Computed values

We ran r2SCAN on HSE06 geometries on a Sr–Sn defect pair (Sr(Hf)–Sn(Hf)) in monoclinic hafnium dioxide (charge -1, spin 1/2, about C1 symmetry, nucleus: Hf with 7 O at 2.04 to 2.21 Å, 2.17 Å from the atom with the most spin) (remark: this charge is never the stable one; the isotropic part lacks core polarization) and found that its ¹⁷⁷Hf isotropic hyperfine parameter a_iso is -9.89 MHz and its ¹⁷⁷Hf anisotropic hyperfine parameter b (A∥ = a + 2b) is -0.52 MHz.